Relaxed structures from a DFT study of Zn on Al's site near the interface of amorphous Al2O3 on amorphous InGa3Zn2O8

They can include metastable forms and reference structures, such as a clean host or a free molecule. Learned potentials proposed many of the starting structures, and made any amorphous part.

A periodic cell (Al103Ga60In20O316Zn41, net moment 1 μB), relaxed in HSE06:
540
Lattice="11 11 0 -11 11 0 0 0 25.3497" pbc="T T T"
O 7.861 9.347 0.233
O -3.145 9.374 0.216
Ga -2.624 14.94 0.214
Ga -2.659 4.003 0.271
O 0.261 9.904 0.27
O 0.281 20.925 0.283
In 2.525 3.874 0.404
In 2.525 14.914 0.399
Zn 7.494 11.272 0.635
O -5.434 7.227 0.668
O 5.646 7.162 0.73
Zn -3.501 11.313 0.687
Zn -7.396 11.684 0.676
Zn 3.562 11.701 0.677
Ga -1.426 9.092 0.932
Ga 5.521 16.263 0.935
Ga -1.414 20.099 0.93
Ga 3.393 7.288 1.004
Ga -5.448 16.226 0.959
Ga 3.442 18.363 0.973
O -2.048 5.547 1.121
O -2.053 16.496 1.138
O 3.672 16.487 1.11
O 3.701 5.438 1.174
O 1.503 7.762 1.215
O -5.192 14.188 1.2
O 5.782 14.195 1.184
In -0.026 17.204 1.222
O 1.513 18.732 1.169
In 0.001 6.198 1.259
O -2.035 2.894 1.606
O -2.013 13.863 1.591
Zn -0.063 13.89 1.649
Zn -0.079 2.896 1.652
O -7.72 10.123 1.748
O 0.331 11.998 1.728
O -7.978 13.298 1.697
O 2.947 13.324 1.672
O 0.36 1.001 1.781
O 3.27 10.159 1.766
Zn -9.567 9.704 1.898
Zn 1.43 9.72 1.887
O -2.033 10.547 2.144
O 8.984 10.542 2.144
O -4.734 11.357 2.198
O 6.29 11.361 2.178
O -1.123 7.81 2.337
O 0.737 15.498 2.335
O -1.123 18.801 2.325
O 0.662 4.497 2.409
Ga -4.97 13.103 2.624
Ga 6.063 13.106 2.597
O 3.931 7.826 2.74
O -5.02 5.538 2.765
Zn -2.69 6.431 2.772
O -7.07 7.826 2.756
O -4.994 16.505 2.8
Zn -2.697 17.413 2.767
O -3.762 8.015 3.083
O 7.253 8.003 3.117
Ga -0.721 11.397 3.126
Ga 10.281 11.387 3.147
Zn -2.29 3.665 3.314
Ga -5.391 7.306 3.334
Ga 5.614 7.289 3.288
Zn -2.323 14.673 3.27
Ga -7.153 9.886 3.461
Ga 3.85 9.908 3.463
In -3.719 10.018 3.472
In 7.289 10.015 3.453
Ga -8.18 13.021 3.47
Ga 2.829 13.037 3.456
O 0.367 9.863 3.598
O 0.37 20.841 3.605
O 4.659 13.557 3.84
O 0.957 6.756 3.924
O -3.72 13.444 3.938
O -6.349 13.549 3.877
O 7.273 13.452 3.947
Zn -6.238 15.584 3.901
Zn 4.775 15.59 3.89
O 0.944 17.742 3.898
Ga -0.284 8.102 3.968
Ga -0.299 19.086 3.963
Ga 1.252 4.84 4.106
Ga 1.256 15.835 4.071
O -8.133 11.359 4.154
O 2.875 11.387 4.162
O -1.008 1.849 4.29
O -2.316 5.254 4.306
Zn 2.819 7.152 4.294
O -1 12.837 4.286
O -2.3 16.236 4.305
Zn 2.797 18.145 4.286
O -5.584 9.755 4.395
O 5.424 9.778 4.385
O 1.761 2.963 4.595
O 1.756 13.973 4.571
O 3.099 5.219 4.679
O 3.104 16.222 4.657
O 8.617 10.68 4.949
O -8.046 8.917 5.024
O 2.958 8.939 5.009
O -2.395 10.677 4.963
O 5.123 7.227 5.125
Zn -9.404 10.335 5.125
Zn 1.596 10.354 5.116
O -5.853 7.221 5.159
Ga -2.699 12.522 5.215
Ga 8.3 12.521 5.218
Ga 5.483 13.466 5.544
O -0.972 8.035 5.641
Ga -5.524 13.466 5.575
O -5.096 15.268 5.626
O 5.9 15.275 5.61
O -0.972 19.029 5.642
O 0.522 4.704 5.848
O 0.522 15.709 5.818
Zn -0.294 2.91 5.873
Ga 4.618 8.858 5.949
Zn -0.305 13.922 5.861
Ga -6.395 8.847 5.971
O -4.361 12.17 6.13
O 6.642 12.175 6.129
In -3.201 4.991 6.204
In -3.193 15.98 6.204
Zn 4.809 5.874 6.402
Zn 4.795 16.859 6.418
O -2.251 2.869 6.498
In 2.442 3.866 6.528
O -2.247 13.857 6.503
In 2.435 14.87 6.508
Zn -0.259 6.349 6.592
Zn -0.256 17.342 6.589
In -1.892 9.58 6.711
In 9.11 9.58 6.701
O 0.584 10.304 6.706
O 4.051 13.457 6.726
O 0.583 21.304 6.714
O -6.954 13.447 6.755
O -6.466 10.437 6.997
O 4.541 10.443 6.981
O -3.91 9.178 7.249
O 7.095 9.181 7.233
Ga -4.697 10.821 7.378
Ga 6.307 10.823 7.377
O 0.954 13.486 7.449
O 0.96 2.474 7.459
O -1.83 5.744 7.47
O 1.315 7.071 7.5
O -1.818 16.727 7.47
O 1.302 18.076 7.509
O -4.691 17.023 7.648
O 3.637 5.095 7.736
O -4.703 6.006 7.664
O 3.606 16.095 7.734
O -6.786 8.043 7.784
O 4.225 8.049 7.763
Ga 0.854 8.766 7.792
Zn -9.492 11.608 7.779
Zn 1.497 11.617 7.761
Ga 0.848 19.77 7.805
O -2.139 11.264 8.097
O 8.858 11.269 8.078
Ga 4.439 12.925 8.434
O -0.889 8.864 8.485
Ga -6.556 12.92 8.461
In -2.961 13.217 8.489
In 8.034 13.218 8.471
O -0.897 19.887 8.502
Ga 3.865 9.781 8.649
Zn 2.886 6.715 8.687
Ga -7.138 9.778 8.671
O -4.877 12.158 8.71
O 6.119 12.168 8.701
Zn 2.86 17.698 8.709
In -4.833 7.822 8.784
In 6.179 7.827 8.771
O -8.959 9.524 8.932
O 2.049 9.515 8.921
O -7.849 11.736 8.902
O 3.147 11.738 8.868
Ga -5.561 15.838 8.929
O -3.885 14.993 9.045
Ga 5.446 15.831 8.954
O -3.881 3.987 9.082
Ga 0.368 2.74 9.228
Zn -2.222 5.123 9.232
Ga 0.365 13.744 9.218
Zn -2.225 16.129 9.236
O -1.357 3.213 9.52
O -1.353 14.221 9.544
O -5.533 9.69 9.648
O 5.476 9.699 9.621
O 4.477 14.3 9.644
O 0.258 0.875 9.712
O 0.258 11.878 9.706
O -6.509 14.302 9.661
O 1.616 3.955 9.839
Ga -1.405 10.947 9.801
Ga 9.602 10.926 9.775
Ga -1.513 7.916 9.92
O 1.594 14.954 9.862
Ga -1.505 18.914 9.937
O -6.143 6.294 9.974
O 4.862 6.302 9.959
O -3.229 7.317 9.984
O -3.223 18.316 9.976
O -0.939 6.242 10.36
Zn 1.938 11.048 10.354
Zn -9.07 11.055 10.382
O -0.941 17.238 10.377
O 2.129 6.923 10.637
Zn -4.703 11.238 10.57
Zn 6.292 11.239 10.56
O -2.781 12.015 10.576
O 8.222 11.993 10.565
O 2.104 17.903 10.653
Ga 3.085 3.35 10.835
Ga 3.077 14.346 10.829
O -1.221 9.475 10.999
O -1.208 20.478 11.006
In 0.746 5.426 11.151
In 0.718 16.395 11.21
O 2.991 9.806 11.344
O -8.034 9.801 11.369
O 2.45 12.745 11.516
O -8.552 12.764 11.55
In -1.864 2.579 11.656
Zn -3.163 6.307 11.745
In -1.84 13.597 11.688
Zn -3.164 17.305 11.745
Ga 4.436 6.369 11.757
Ga 4.434 17.357 11.773
Ga 2.211 8.291 11.906
Ga 2.197 19.27 11.914
O -0.032 3.547 11.968
O 3.564 4.668 12.047
O 3.567 15.654 12.047
O -5.667 12.007 12.083
O 5.331 12.017 12.07
O -0.019 14.544 12.077
O -2.811 15.444 12.145
O -2.786 4.448 12.152
O -4.923 6.895 12.426
O 6.075 6.907 12.414
Zn 3.684 11.158 12.535
Zn -7.301 11.133 12.555
Ga 1.105 1.544 12.85
Ga -1.142 9.093 12.849
O -0.697 12.057 12.821
Ga 1.078 12.533 12.797
O -0.684 1.111 12.854
Ga -1.143 20.09 12.855
O 3.503 7.465 12.985
O -2.494 7.827 12.987
O 0.637 8.318 12.99
O 3.503 18.463 12.992
O -2.498 18.835 12.969
O 0.631 19.321 13.008
O 0.636 5.64 13.272
O 0.662 16.643 13.31
Ga -4.793 12.839 13.428
Ga 6.194 12.852 13.417
Ga 6.747 8.235 13.544
O 1.982 11.057 13.52
Ga -4.258 8.229 13.55
O -9.002 11.076 13.552
O -2.953 13.091 13.624
O 8.038 13.11 13.619
Al 0.064 4.051 13.674
O -4.989 14.647 13.702
O 5.997 14.66 13.683
Al -3.175 4.071 13.831
O -4.427 10.019 13.803
O 6.577 10.029 13.789
Zn -6.852 15.141 13.773
Al -3.162 15.081 13.837
Al 0.149 15.056 13.844
Zn 4.119 15.127 13.781
O 1.375 13.792 14.044
O 1.3 2.869 14.078
Al 0.731 7.049 14.264
Al 0.718 18.059 14.292
O -1.274 10.013 14.437
O 9.727 10.022 14.437
O -1.436 4.033 14.595
Ga -1.542 11.938 14.58
Ga 9.461 11.938 14.588
O -1.46 15.013 14.601
O -3.487 5.581 14.806
Al -7.244 7.497 14.835
Al 3.769 7.497 14.823
O -3.484 16.601 14.796
O 4.236 5.704 15.025
O 4.215 16.703 15.023
O -5.199 7.598 15.111
O 5.793 7.61 15.097
O -7.583 9.299 15.108
O 3.4 9.297 15.098
O -5.461 12.342 15.135
O 5.53 12.353 15.124
Al -8.945 10.47 15.182
Al 2.043 10.477 15.153
O 2.118 6.783 15.259
O -0.638 7.279 15.315
Al -4.5 10.824 15.339
Al 6.499 10.838 15.32
O 2.109 17.81 15.284
O -0.653 18.279 15.34
O 3.329 3.429 15.505
O 3.32 14.431 15.519
Al -5.113 5.785 15.627
Al -5.093 16.785 15.633
Al -2.2 6.493 15.697
Al -2.214 17.491 15.746
Al 1.504 2.526 15.847
Al 1.504 13.512 15.82
O -0.425 1.903 15.902
Al 2.599 5.133 15.882
Al -1.007 8.99 15.931
O -2.905 11.362 15.918
O 8.089 11.384 15.904
O -0.426 12.904 15.875
O 0.849 15.293 15.882
Al 2.55 16.13 15.865
Al -1.019 19.993 15.941
O 0.713 9.657 16.044
O -8.667 11.97 16.05
O 0.709 20.651 16.043
O 0.901 4.287 16.133
O -2.684 8.2 16.109
O 2.337 11.96 16.052
O -2.7 19.22 16.092
Al -6.167 13.69 16.174
Al 4.819 13.69 16.172
Al -1.114 3.558 16.37
Al -1.134 14.562 16.385
O -5.21 9.777 16.541
O 5.781 9.803 16.523
O -5.134 15.12 16.489
O 5.85 15.119 16.475
Al 6.629 8.211 16.739
Al 4.116 9.362 16.736
Al -4.355 8.194 16.76
Al -6.879 9.341 16.759
O -2.828 2.884 16.93
O -1.936 5.194 16.916
O -1.949 16.176 16.936
O -6.897 7.628 17.017
O 4.123 7.652 17.013
O -2.831 13.862 16.965
O -4.251 6.351 17.183
O -4.243 17.371 17.172
Al -3.632 4.419 17.34
Al -3.612 15.41 17.368
Al -2.946 12.2 17.484
Al 8.051 12.222 17.47
O 2.734 5.324 17.62
O -8.055 10.195 17.624
O 2.966 10.208 17.639
O 2.648 16.298 17.61
O -6.6 12.934 17.666
O 4.402 12.957 17.677
O 1.635 2.536 17.798
Al 1.222 9.632 17.77
O 1.633 13.574 17.77
Al 1.196 20.614 17.777
Al -8.23 12.021 17.921
Al 2.775 12.04 17.918
O -0.712 9.103 18.121
O -0.728 20.118 18.119
O -0.61 3.474 18.211
Al 1.282 4.354 18.201
Al 2.971 6.991 18.161
O 1.507 7.969 18.234
O -0.581 14.477 18.2
Al 2.935 17.966 18.152
O 1.482 18.953 18.241
O -4.366 11.596 18.338
O 6.629 11.629 18.323
Al 1.272 15.341 18.346
Al 0.017 1.796 18.505
O 0.218 5.756 18.542
O -4.065 8.497 18.495
O 6.93 8.533 18.462
O -1.529 11.822 18.473
O 9.453 11.818 18.464
Al 0.026 12.812 18.536
O -10.021 11.201 18.577
O 0.991 11.216 18.581
O 0.208 16.737 18.602
Al -1.435 5.08 18.78
Al -3.668 17.833 18.935
Al -3.672 6.793 18.956
Al -0.126 7.454 18.952
Al -1.448 16.065 18.96
Al -0.169 18.442 18.962
O -3.382 4.775 19.056
O -1.904 6.845 19.128
O -3.397 15.775 19.086
O -1.922 17.865 19.082
Al -5.766 12.531 19.209
Al 5.24 12.574 19.228
Al -1.422 10.264 19.34
Al 9.534 10.259 19.348
Al -4.528 10.034 19.425
Al 6.453 10.059 19.37
O 4.803 9.332 19.641
O -6.21 9.356 19.613
O -7.51 11.926 19.67
O 3.461 11.96 19.666
O 3.521 6.819 19.805
O 3.567 17.789 19.771
O 1.952 4.261 20.003
O -4.947 6.399 20.118
O 6.023 6.421 20.062
O -4.949 13.901 20.121
O 1.978 15.256 20.07
O 0.539 1.887 20.218
O -2.915 10.1 20.212
O 8.032 10.101 20.218
O 0.577 12.905 20.248
O 6.097 13.868 20.189
Al -9.947 11.151 20.466
Al 1.109 11.158 20.473
Al -4.779 15.69 20.514
O -1.239 4.888 20.62
Al -6.006 7.828 20.607
Al 4.998 7.826 20.645
O -8.836 9.746 20.578
O 2.225 9.75 20.597
O -5.184 11.45 20.625
O 5.741 11.432 20.585
Al 6.24 15.651 20.564
O 0.309 7.514 20.676
Al -7.155 10.449 20.673
Al 3.909 10.506 20.661
O -1.129 15.707 20.685
O 0.263 18.507 20.68
Al 3.011 5.476 20.793
O -0.437 10.319 20.763
Al 3.037 16.499 20.827
O -0.493 21.342 20.781
Al 1.346 3.063 21.159
Al 1.405 14.041 21.244
O 4.439 4.588 21.369
O 4.455 15.581 21.391
Al 1.861 8.175 21.538
O -4.641 8.63 21.506
Al -4.344 12.817 21.473
Al 0.133 16.84 21.54
Al 1.792 19.175 21.534
Al 0.135 5.924 21.563
O 6.362 8.542 21.588
Al 6.697 12.685 21.58
O 1.879 6.196 21.948
O 3.685 8.169 21.911
O -7.319 8.258 21.854
Al -3.288 9.593 21.872
Al 7.659 9.61 21.895
O 1.898 17.281 21.917
O -3.694 4.889 22.047
O -2.672 13.357 21.97
O 8.38 13.362 21.962
O -3.742 15.881 22.021
O 0.141 3.999 22.075
Al -2.06 15.22 22.137
Al -2.011 4.208 22.193
O -9.916 11.434 22.253
O 1.099 11.403 22.269
O 2.772 13.443 22.257
O -8.341 13.562 22.293
O 0.527 15.011 22.39
O 3.985 10.923 22.482
O -7.023 10.999 22.461
Al -0.271 10.179 22.582
Al -0.313 21.24 22.608
O -1.807 9.061 22.7
O 7.044 11.108 22.744
Al -6.803 14.406 22.663
Al 4.225 14.371 22.661
O -1.841 20.127 22.75
O -1.163 6.035 22.784
O -3.803 11.111 22.831
O -5.324 13.435 22.824
O -1.128 17.072 22.763
O 5.72 13.467 22.862
O 0.913 8.817 23.035
Al 2.565 11.819 23.043
Al -8.463 11.877 23.032
O 0.881 19.868 23.033
Al -4.357 5.795 23.429
O -5.921 6.433 23.359
O 5.077 6.364 23.448
Al -4.342 16.77 23.441
Al -6.723 7.945 23.458
Al 4.29 7.883 23.51
Al 5.434 10.782 23.524
Al -5.551 10.856 23.488
Al -2.474 12.363 23.451
Al -1.674 18.516 23.536
Al -1.691 7.499 23.564
Al 8.786 12.795 23.615
O -0.974 11.478 23.852
O 10.088 11.604 23.926
O -1.676 14.792 23.923
O -1.778 3.615 23.958
Zn 0.152 4.135 24.041
O -3.366 7.152 24.012
O -3.338 18.115 24.022
O -5.539 9.18 24.081
Al 0.088 14.979 24.056
O 5.456 9.121 24.151
O -6.878 14.478 24.42
O 4.105 14.484 24.419
O -8.045 8.053 24.617
O 2.958 8.005 24.657
O -8.823 11.549 24.685
O 2.136 11.556 24.692
O -4.305 4.654 24.844
Al 1.125 8.379 24.79
Al -5.226 13.605 24.763
Al 5.754 13.558 24.766
O -4.296 15.575 24.818
Al 1.123 19.431 24.775
O 5.141 11.843 24.905
O -5.804 11.867 24.907
O -3.412 12.914 24.851
O 7.545 12.888 24.878
O -0.667 7.718 24.988
Al -4.371 8.23 25.035
O 0.965 16.158 25.006
O -0.659 18.734 24.984
O 1.152 5.336 25.077
Al 6.658 8.175 25.063
O 0.548 13.6 25.055
O 0.691 2.638 25.17
Al 0.427 11.758 25.211
Al 0.491 0.8 25.262
